Compound  Symmetry  observed  Theory  Result
Ca2PdH4  I4/mmm  -  HSEsol  calculated smallest valence-to-conduction band separation at the same k-point 1.21 eV; calculated electronic band gap E_g with SOC included 0.60 eV; volumetric mass density 3.74 g/cc; formation energy with respect to competing phases 19 meV/atom
YScS2  R-3m  -  DFT-r2SCAN  net magnetic moment μ 0.00 μ_B/atom
Cs₂N₂Cl  C2/m  -  DFT-r2SCAN  energy separation from the first inflection point to the first maximum 0.5 eV
SnSe₂  Fdd2  SnSe2 (CdI2 type (C6), P-3m1): band gap = 1.0 eV (indirect)  HSE06+D3  calculated bandgap 2.44 eV
CdAlSbTe  Pca2₁  -  DFT-r2SCAN  calculated bandgap 1.57 eV
Ca₃Pd  Pnma  -  DFT-r2SCAN  atomic volume 31.5 A^3/atom
Sc₃Ni₂Al₄  P6̄  -  DFT-r2SCAN  calculated bandgap 0.00 eV
BaO₃  Aea2  -  PBE0  calculated bandgap 5.08 eV